| formula | system | functional | remark | result |
|---|---|---|---|---|
| model of the native oxide film on cobalt, wurtzite CoO(0001) with bridging OH at a surface density of 5.7 nm⁻² | reaction Ru(tmm)(CO)3 → Ru(tmm)(CO)2* + CO (Ru(tmm)(CO)3 = tricarbonyl(trimethylenemethane)ruthenium) at a full inhibitor layer of (dimethylamino)trimethylsilane (bound by SiMe3(NMe2) + H* → SiC3H9* + C2H7N; 2.8 per nm²), less one molecule per cell,, A = 1.40 nm² per cell | HSE06-D3(BJ)//r2SCAN+rVV10 | not checked against measurements | transition-state energy (relative to the separated reactants) 1.07 eV; activation barrier (from the adsorbed state) 1.92 eV; shift of the transition-state energy by the inhibitor (inhibited less uninhibited surface, each at its best site) -0.11 eV; reaction energy (from the separated reactants to the adsorbed products) 0.46 eV; reaction energy (from the separated reactants to the separated products) 0.60 eV |
| bare Cu(111) slab | reaction [C5H7O2]* + HfCp(OMe)3 → OMe* + [C5H7O2]Hf(C5H5)(OMe)2* (HfCp(OMe)3 = (cyclopentadienyl)trimethoxohafnium) at a full inhibitor layer of acetylacetone (enol) (bound by Hacac → C5H7O2* + ½ H2; 2.7 per nm²), A = 1.48 nm² per cell | optB88-vdW//r2SCAN+rVV10 | not checked against measurements; a higher saddle may lie on the way; an unconfirmed saddle | transition-state energy (relative to the separated reactants) 0.13 eV; activation barrier (from the adsorbed state) 0.95 eV |